DFT results

With r²SCAN+rVV10, from the Fermi surface, we obtain for orthorhombic Rb4Pd (space group Pmmn, #59) an average Drude plasma frequency of 2.69 eV.